DFT results

diamond cubic Si (Fd-3m), Sn on Si's site next to interstitial C, charge -1, spin 1/2, about Cs symmetry, nucleus: Si with 4 Si at 2.35 to 2.36 Å, 4.17 Å from the atom with the most spin / HSE06 (remark: probably depends on the cell's size; the isotropic part lacks core polarization) / ²⁹Si principal hyperfine coupling constant (smallest in magnitude) -21.3 MHz / ²⁹Si principal hyperfine coupling constant (intermediate in magnitude) -21.6 MHz / largest-magnitude principal value of the ²⁹Si hyperfine tensor -22.2 MHz